First-principles data

compound, case, functional, remark, result
"hydroxylated (101) surface of α-cristobalite SiO₂, 4.9 OH nm⁻², all single silanols", "reaction O-H* + CoCp2 → O-Co(C5H5)* + CpH (first ligand exchange), surface supercell of 1.63 nm²", transition-state theory on HSE06-D3(BJ)//r2SCAN+rVV10 with a ωB97M-V cluster correction, r2SCAN+rVV10 missed its lab check on barriers; a higher saddle may lie on the way; a spin crossing wasn't calculated; the products lie above the transition state, "log10 of the rate constant of crossing the barrier in s⁻¹ (from the adsorbed state, 100 °C) -3.2; log10 of the rate constant of crossing the barrier in s⁻¹ (from the adsorbed state, 200 °C) 0.1; log10 of the rate constant of crossing the barrier in s⁻¹ (from the adsorbed state, 300 °C) 2.2; log10 of the rate constant of crossing the barrier in s⁻¹ (from the adsorbed state, 400 °C) 3.7"
chlorine-terminated Si(001)-2×1 surface, "reaction SiCl2(g) + Cl* → SiCl3* (insertion in a surface bond) at a surface Ge atom next to Si, surface supercell of 2.36 nm²", transition-state theory on r2SCAN+rVV10, not checked against measurements, "log10 of the rate constant of crossing the barrier in s⁻¹ (from the adsorbed state, 800 °C) 10.8"